{"compound": "diopside-type CaMgGe2O6", "method": "r2SCAN meta-GGA", "enthalpy of formation [eV per atom]": -2.46}
{"compound": "MgNbF6", "space_group": "P-1", "method": "r2SCAN meta-GGA", "enthalpy of formation [eV per atom]": -3.48}
{"compound": "Li2V(PO4)F2", "space_group": "P-1", "method": "r2SCAN+U", "enthalpy of formation [eV per atom]": -2.80}
{"compound": "silver copper selenide (AgCuSe)", "space_group": "C2/m", "method": "r2SCAN+rVV10", "enthalpy of formation [eV per atom]": -0.07}
{"compound": "Cs2Pb2O3", "space_group": "I213", "method": "r2SCAN meta-GGA", "enthalpy of formation [eV per atom]": -1.39}
{"compound": "Na2Li2P2S6", "space_group": "C2/m", "method": "r2SCAN meta-GGA", "enthalpy of formation [eV per atom]": -1.00}
{"compound": "Lu4B2O9", "space_group": "P1", "method": "PBE0", "enthalpy of formation [eV per atom]": -3.33}
{"compound": "Tl2Ag2HfSe4", "space_group": "C2/m", "method": "r2SCAN+rVV10", "enthalpy of formation [eV per atom]": -0.71}
{"compound": "Tl4Ba3O5", "space_group": "R3m", "method": "r2SCAN+rVV10", "enthalpy of formation [eV per atom]": -1.75}
{"compound": "CrVTe4", "space_group": "P2/m", "method": "r2SCAN meta-GGA", "enthalpy of formation [eV per atom]": -0.44}
{"compound": "K2TeBr6", "space_group": "P4/mnc", "method": "r2SCAN+rVV10", "enthalpy of formation [eV per atom]": -1.15}
{"compound": "Ge", "space_group": "I4/mcm", "method": "DFT (PBE)", "enthalpy of formation [eV per atom]": 0.31}